compound & symmetry & method & result \\
\hline
K₃La₃ZrSe₈ & R3̄m & r2SCAN+rVV10 & n(Se 4p) per atom summed over filled states 4.8; mean energy of the filled selenium 4p states measured from the valence band edge -1.32 eV \\
Ni5Si2P3 & Pbca & r2SCAN meta-GGA & n(Ni 3d) per atom summed over filled states 8.8; mean energy of the filled nickel 3d states measured from the Fermi level -2.85 eV; n(Si 3p) per atom summed over filled states 2.9; mean energy of the filled silicon 3p states measured from the Fermi level -4.51 eV; n(P 3p) per atom summed over filled states 3.6; mean energy of the filled phosphorus 3p states measured from the Fermi level -4.88 eV \\
Sr₂NiSn₈ & P4/mmm & r2SCAN meta-GGA & n(Ni 3d) per atom summed over filled states 8.9; mean energy of the filled nickel 3d states measured from the Fermi level -2.05 eV; n(Sn 5s) per atom summed over filled states 1.6; mean energy of the filled tin 5s states measured from the Fermi level -7.05 eV; n(Sn 5p) per atom summed over filled states 2.7; mean energy of the filled tin 5p states measured from the Fermi level -2.94 eV \\
CsRe(PO₄)₂ & P3̄ & r2SCAN meta-GGA & n(Cs 5p) per atom summed over filled states 6.0; mean energy of the filled cesium 5p states measured from the valence band edge -6.82 eV; n(Re 5d) per atom summed over filled states 4.3; mean energy of the filled rhenium 5d states measured from the valence band edge -4.76 eV; n(P 3p) per atom summed over filled states 1.1; mean energy of the filled phosphorus 3p states measured from the valence band edge -6.62 eV \\
CuAl & P21/m & r2SCAN meta-GGA & n(Cu 3d) per atom summed over filled states 9.7; mean energy of the filled copper 3d states measured from the Fermi level -3.89 eV; n(Al 3p) per atom summed over filled states 2.4; mean energy of the filled aluminum 3p states measured from the Fermi level -4.26 eV \\
Sc₂RhSn₆ & Cmmm & r2SCAN meta-GGA & n(Sn 5p) per atom summed over filled states 2.7; mean energy of the filled tin 5p states measured from the Fermi level -3.20 eV \\
NaTiP₂O₇ & P2₁/c & r2SCAN+U & n(Ti 3d) per atom summed over filled states 2.0; mean energy of the filled titanium 3d states measured from the valence band edge -3.32 eV; n(P 3p) per atom summed over filled states 1.0; mean energy of the filled phosphorus 3p states measured from the valence band edge -7.47 eV; n(O 2p) per atom summed over filled states 4.9; mean energy of the filled oxygen 2p states measured from the valence band edge -5.20 eV \\
Ba₂CaZn₃ & Cmmm & r2SCAN meta-GGA & n(Ba 5p) per atom summed over filled states 6.0; mean energy of the filled barium 5p states measured from the Fermi level -14.02 eV; n(Zn 3d) per atom summed over filled states 10; mean energy of the filled zinc 3d states measured from the Fermi level -7.19 eV \\
Ra₃In₂Bi₄ & C2/m & r2SCAN+rVV10 & n(In 5s) per atom summed over filled states 1.3; mean energy of the filled indium 5s states measured from the Fermi level -5.35 eV; n(In 5p) per atom summed over filled states 1.9; n(Bi 6s) per atom summed over filled states 1.8; mean energy of the filled bismuth 6s states measured from the Fermi level -10.49 eV; n(Bi 6p) per atom summed over filled states 4.1 \\
ZrFeP & P6̄2m & r2SCAN meta-GGA & n(Zr 4d) per atom summed over filled states 3.3; mean energy of the filled zirconium 4d states measured from the Fermi level -3.26 eV; n(Fe 3d) per atom summed over filled states 6.8; mean energy of the filled iron 3d states measured from the Fermi level -2.47 eV; n(P 3p) per atom summed over filled states 3.8; mean energy of the filled phosphorus 3p states measured from the Fermi level -5.02 eV \\
C₁₄H₂₀N₂O₄ & C2/c & r2SCAN+rVV10 & n(N 2p) per atom summed over filled states 3.7; mean energy of the filled nitrogen 2p states measured from the valence band edge -6.08 eV \\
Ca7Ag2Au2 & Imm2 & r2SCAN meta-GGA & n(Ag 4d) per atom summed over filled states 9.9; mean energy of the filled silver 4d states measured from the Fermi level -5.12 eV; n(Au 5d) per atom summed over filled states 9.9; mean energy of the filled gold 5d states measured from the Fermi level -4.85 eV \\